monoclinic Sr3In4Ga2 (C2/m); MACE-MPA-0 (machine-learned potential); bulk elastic modulus 32 GPa
orthorhombic Ta3NbAu2 (Fmm2); MACE-MPA-0 (machine-learned potential) (remark: doubtful: it relaxed to a cell whose proportions differ from the given one's by over 8%); bulk elastic modulus 183 GPa
monoclinic La3Ag2Ga4 (C2/m); PET-OMat-S (machine-learned potential); bulk elastic modulus 59 GPa
monoclinic SrCa4Ag2 (P2_1/m); PBEsol; bulk elastic modulus 25 GPa